DFT results

| Crystal | Space group | System | Theory | Remark | Result |
|---|---|---|---|---|---|
| sinoite (disilicon dinitride oxide) | - | O_N-Va_N complex, lowest formation energy configuration for each q | HSE06 | not checked against measurements | change in formation energy at a hydrostatic volume change of -1.5% (charge -2, Fermi level at the valence band top) 103 meV; change in formation energy at a hydrostatic volume change of +1.5% (charge -2, Fermi level at the valence band top) -89 meV; change in formation energy at -2% biaxial strain in the (001) plane (charge -2, Fermi level at the valence band top) 275 meV; change in formation energy at +2% biaxial strain in the (001) plane (charge -2, Fermi level at the valence band top) -204 meV; change in formation energy at -1% strain under uniaxial stress along [100] (charge -2, Fermi level at the valence band top) 16 meV; change in formation energy at +1% strain under uniaxial stress along [100] (charge -2, Fermi level at the valence band top) -34 meV |
| a Ge dangling bond (backed by two Ge and one O) with added OH near the interface of Al2O3 on Ge(001) | - | 0.8 Å into the Ge from interface 1, the upper (001) face of Ge against Al2O3 | HISS | one site in one model; the site was built around H, so may be tight; a lower structure may be missing; the passivant also bonds to other atoms; not checked against measurements | binding energy (positive if bound) relative to a free OH radical (charge 0 before and after) 4.25 eV; binding energy (positive if bound) relative to a free OH radical (Fermi level at the VBM of Ge) 4.25 eV; binding energy (positive if bound) relative to a free OH radical (Fermi level at mid-gap of Ge) 4.09 eV; binding energy (positive if bound) relative to a free OH radical (Fermi level at the CBM of Ge) 3.62 eV |
| wurtzite gallium mononitride | #186 | point defect Pb_Ga, direction-averaged, q = +1, n_def = 1e20 cm⁻³, carrier-phonon scattering not included | PBEsol (partly with r²SCAN force constants) + T-matrix and Boltzmann transport | the same calculation in r2SCAN missed its lab check on dopants that give free carriers; the defect's scattering is probably a little low; from a small supercell, whose images affect the defect strongly | lattice thermal conductivity at 300 K (with only the defect's force-constant change) 176 W/(m K) |
| α-cristobalite SiO2(101) with 4.9 single silanols per nm² | - | band of the Mo-O stretch of O bonded to Mo and Si (mixed with the Si-O stretch of O bonded to Mo and Si; one mode per cell) at the reacting site before the step O-MoCl4* + H2O → O-MoCl3(OH)* + HCl (earlier: MoCl5 binds at O-H and loses Cl as HCl), 1.6 nm² cell | PBEsol | not checked against measurements | infrared intensity (per cell, field normal to the surface) 470 km/mol |
| SiH4 adsorbed on amorphous HfO2 with 6.7 F per nm² | - | coverage 0.84 per nm², intact | r²SCAN+rVV10 | one small patch, and a learned potential made the glass; the surface is metastable, as it has a lower form | deformation energy of the surface 0.02 eV; deformation energy of the adsorbate 0.01 eV; interaction energy of the deformed adsorbate and surface -0.51 eV; nonlocal dispersion term of the adsorption energy -0.23 eV; zero-point energy change on adsorption 0.05 eV; highest harmonic wavenumber of the adsorbate 2266 cm-1 |
| O interstitial in amorphous Ga-Zn-O (Ga:Zn = 1:5) | - | site that at defect charge 0 hosts a peroxo group, with two O–Zn bonds of 1.94 and 2.00 Å from one O and two of 1.96 and 1.97 Å from the other | HISS | a learned potential made the glass; not checked against measurements, and a related check on crystals missed; a single hole may be bound too weakly; one site in one model | effective correlation energy U -0.84 eV |
| Au adatom on free-standing 1L 1H-WS2 with one V_W point defect | - | - | HSE06+rVV10 on r²SCAN+rVV10 geometries | the same calculation in r2SCAN+rVV10 missed its lab check | binding energy (at its deepest site, against the free atom, positive if bound) 3.92 eV; energy relative to an adatom on the pristine sheet (at its deepest site) -3.19 eV |
| Si(100)-(2×1), with one H on each dimer atom | - | reaction Si-H* + Si(nPr)Cl3 → Si-Si(nPr)Cl2* + HCl (ligand exchange on a hydrogen-ended surface), 1.18 nm² cell | transition-state theory on HSE06-D3(BJ)//r²SCAN+rVV10 | not checked against measurements; another reaction may be faster | log10 of the rate of crossing the barrier in s⁻¹ (from the gas at 1 Torr, per free site, 100 °C) -17.6; log10 of the rate of crossing the barrier in s⁻¹ (from the gas at 1 Torr, per free site, 200 °C) -13.8; log10 of the rate of crossing the barrier in s⁻¹ (from the gas at 1 Torr, per free site, 300 °C) -11.4; log10 of the rate of crossing the barrier in s⁻¹ (from the gas at 1 Torr, per free site, 400 °C) -9.6; log10 of the rate constant of crossing the barrier in s⁻¹ (from the adsorbed state, 100 °C) -11.4; log10 of the rate constant of crossing the barrier in s⁻¹ (from the adsorbed state, 200 °C) -6.4 |
| ordered Hf0.5Zr0.5O2 | #7 | point defect F_O, polar orthorhombic phase, Hf and Zr in alternate (001) planes, charge +1, at a 3-fold site of O, C1 symmetry, atom: the defect's F, with 2 Hf, 1 Zr and 2 O as neighbours | r²SCAN | - | single-atom (Einstein) wavenumber (stiffest axis, with all other atoms held) 438 cm-1; single-atom (Einstein) wavenumber (middle axis, with all other atoms held) 310 cm-1; single-atom (Einstein) wavenumber (softest axis, with all other atoms held) 230 cm-1 |
| InGaZnO4 with an amorphous structure | - | O atom (bonded to 2 In and 1 Ga; 3.83 Å from the defect) at an O vacancy holding one H (charge +1; as H on metal; the missing O was bonded to 2 In and 1 Zn; nearest metals In at 2.0 Å, In at 2.2 Å, Zn at 2.6 Å, Ga at 3.4 Å and Ga at 3.6 Å) | r²SCAN | not checked against measurements; a learned potential made the glass; includes a lasting rearrangement of the glass; without the cell's charged background, about 0.2 eV higher per unit of positive charge; with the core hole its sign may differ | initial-state O 1s binding-energy shift (relative to its element's mean in the defect-free film) -0.47 eV; initial-state O 1s binding-energy shift (relative to the same atom without the defect) 0.03 eV |
| 2H-tungsten(IV) selenide | - | P_Se-Va_Se complex, 2H polytype, at the measured lattice, charge 0, C3v symmetry, atom: the defect's P, with 3 W as neighbours | r²SCAN | - | single-atom (Einstein) wavenumber (stiffest axis, with all other atoms held) 369 cm-1; single-atom (Einstein) wavenumber (middle axis, with all other atoms held) 366 cm-1; single-atom (Einstein) wavenumber (softest axis, with all other atoms held) 365 cm-1 |
| gaseous IrHCl⁺ | - | triplet, cation of: chlorohydridoiridium | PBE0-D3(BJ)//ωB97X-D3(BJ) | the singlet is spin-contaminated, so the true gap is probably about twice this | electronic energy of the singlet relative to the triplet 0.28 eV |